Calculated properties

freestanding (001)-oriented HfO₂ thin film 6 cation layers thick, cut from the ferroelectric orthorhombic Pca2_1 phase, P along c, 1 Cl⁻ added to the P+ surface and 1 H⁺ to the P− surface per 26 Å² by r2SCAN+rVV10 (remark: not checked against measurements) => average cation Bader charge in cation layer 1 (counted from the positive polar surface) 2.59 e, average cation Bader charge in cation layer 2 (counted from the positive polar surface) 2.66 e, average cation Bader charge in cation layer 3 (counted from the positive polar surface) 2.66 e, average cation Bader charge in cation layer 4 (counted from the positive polar surface) 2.66 e, average cation Bader charge in cation layer 5 (counted from the positive polar surface) 2.66 e, average cation Bader charge in cation layer 6 (counted from the positive polar surface) 2.62 e